Simulation summary

compound & symmetry & case & functional & isotropic ¹³C hyperfine coupling constant [MHz] & ¹³C anisotropic hyperfine parameter b (A∥ = a + 2b) [MHz] & atomic spin population (Voronoi partitioning) [electrons] \\
\hline
3C-SiC & F-43m & O on C's site next to a vacancy of C, 3C polytype, charge +1, spin 1/2, about Cs symmetry, nucleus: C with 4 Si at 1.87 to 1.90 Å, 1.87 Å from the atom with the most spin, mean of 2 alike & DD-PBE0 on HSE06 geometries & 24.6 & 5.67 & 0.056 \\
diamond (C) & - & single vacancy adjacent to interstitial H (Vac_C–H_i), charge -2, spin 1/2, about Cs symmetry, nucleus: C with 3 C at 1.48 to 1.51 Å, with the most spin, mean of 2 alike & PBEsol on HSE06 geometries & 155 & 36.7 & 0.332 \\